HfZr2NiPt2Al3 (space group Amm2) by DFT (r2SCAN) (remark: metallic, and in good metals electrons carry most of the heat) → B/G ratio 2.04, longitudinal elastic wave velocity (vl) 5.29 km s⁻¹, shear-wave speed cs 2.88 km s⁻¹, mean acoustic wave velocity 3.21 km s⁻¹, Debye temperature θD 372 K, minimum lattice thermal conductivity κ_min 0.93 W/(m K)